We ran optB88-vdW on HfSSe (space group P63mc) and found that its lowest optical phonon at the zone centre (negative if imaginary) is 30.82 cm⁻¹.
We ran r²SCAN on Ca2O2Cl3 (space group C2/m) and found that its lowest optical phonon at the zone centre (negative if imaginary) is 90.80 cm⁻¹.
When Ni2AuPb (space group P4/mmm) is calculated with SevenNet-0 (machine-learned potential), the lowest optical phonon at the zone centre (negative if imaginary) is -35.89 cm⁻¹.
When ZnS (space group R3m) (under biaxial strain of +4.5% in the (0001) plane) is calculated with GGA-PBEsol, the lowest optical phonon at the zone centre (negative if imaginary) is 56.92 cm⁻¹.